Simulation summary

| formula | space group | theory | remark | result |
|---|---|---|---|---|
| cubic Sr2GaSbO6 | Fm-3m, cubic | r2SCAN | has imaginary modes | ion-clamped dielectric constant 3.93; optical refractive index 1.98; birefringence magnitude 0.000; sub-bandgap reflectance 0.109; electronic polarisability 14.4 Å³ per formula unit; highest LO frequency of the IR-active modes 778 cm^-1 |
| monoclinic FeB4O7 | P21/m, monoclinic | r²SCAN+U and HSE06 | - | ion-clamped dielectric constant 3.16; ionic dielectric constant 5.86; optical refractive index 1.78; birefringence magnitude 0.038; sub-bandgap reflectance 0.078; electronic polarisability 9.23 Å³ per formula unit |
| orthorhombic RbSr(BH4)3 | Pna21, orthorhombic | r2SCAN | - | ion-clamped dielectric constant 2.48; optical refractive index 1.58; birefringence magnitude 0.003; sub-bandgap reflectance 0.050; electronic polarisability 15.1 Å³ per formula unit; highest LO frequency of the IR-active modes 2480 cm^-1 |
| triclinic ZnFe(CO3)2 | P-1, triclinic | HSE06 | - | ion-clamped dielectric constant 3.14; optical refractive index 1.77; birefringence magnitude 0.223; sub-bandgap reflectance 0.078; electronic polarisability 9.51 Å³ per formula unit |
| monoclinic Zn2NiTa2O8 | C2/c, monoclinic | r²SCAN+U and HSE06 | - | ion-clamped dielectric constant 4.28; ionic dielectric constant 12.1; optical refractive index 2.07; birefringence magnitude 0.065; sub-bandgap reflectance 0.121; electronic polarisability 18.0 Å³ per formula unit |
| hexagonal Y(CO3)F | P-62m, hexagonal | r2SCAN | has imaginary modes | ion-clamped dielectric constant 3.07; optical refractive index 1.75; birefringence magnitude 0.111; sub-bandgap reflectance 0.075; electronic polarisability 6.32 Å³ per formula unit; highest LO frequency of the IR-active modes 1631 cm^-1 |
| tetragonal Ti2Pt2InSb | I-42d, tetragonal | HSE06 | - | ion-clamped dielectric constant 17.5; optical refractive index 4.18; birefringence magnitude 0.003; sub-bandgap reflectance 0.377; electronic polarisability 24.0 Å³ per formula unit |
| Li2CoCl4 | P2/m | r²SCAN+U and HSE06 | - | ion-clamped dielectric constant 3.01; ionic dielectric constant 5.39; optical refractive index 1.73; birefringence magnitude 0.081; sub-bandgap reflectance 0.072; electronic polarisability 12.8 Å³ per formula unit |
| monoclinic YCuSnS3 | P21/m, monoclinic | HSE06 | - | ion-clamped dielectric constant 7.47; optical refractive index 2.73; birefringence magnitude 0.101; sub-bandgap reflectance 0.216; electronic polarisability 21.6 Å³ per formula unit |
| PdSb2O6 | P42/mnm | HSE06 | - | ion-clamped dielectric constant 4.78; optical refractive index 2.19; birefringence magnitude 0.076; sub-bandgap reflectance 0.139; electronic polarisability 14.3 Å³ per formula unit |
| orthorhombic BaSi2O2N2 | Pbcn, orthorhombic | r2SCAN | has imaginary modes | ion-clamped dielectric constant 3.59; ionic dielectric constant 15.7; optical refractive index 1.89; birefringence magnitude 0.049; sub-bandgap reflectance 0.095; electronic polarisability 10.3 Å³ per formula unit |
| cubic KMgBO3 | P213, cubic | HSE06 | - | ion-clamped dielectric constant 2.33; optical refractive index 1.53; birefringence magnitude 0.000; sub-bandgap reflectance 0.043; electronic polarisability 5.79 Å³ per formula unit |
| tetragonal ZnCr5S8 | I-4m2, tetragonal | HSE06 | - | ion-clamped dielectric constant 8.19; optical refractive index 2.86; birefringence magnitude 0.006; sub-bandgap reflectance 0.232; electronic polarisability 42.5 Å³ per formula unit |
| orthorhombic TaNb2O7F | Cmmm, orthorhombic | r2SCAN | has imaginary modes | ion-clamped dielectric constant 5.73; optical refractive index 2.39; birefringence magnitude 0.532; sub-bandgap reflectance 0.169; electronic polarisability 19.4 Å³ per formula unit; highest LO frequency of the IR-active modes 958 cm^-1 |
| LaCuMgTe3 | P21/m | HSE06 | - | ion-clamped dielectric constant 8.83; optical refractive index 2.97; birefringence magnitude 0.243; sub-bandgap reflectance 0.246; electronic polarisability 28.9 Å³ per formula unit |
| AgZn3(CO3)4 | C2 | r²SCAN and HSE06 | - | ion-clamped dielectric constant 4.21; ionic dielectric constant 6.95; optical refractive index 2.05; birefringence magnitude 0.510; sub-bandgap reflectance 0.119; electronic polarisability 25.1 Å³ per formula unit |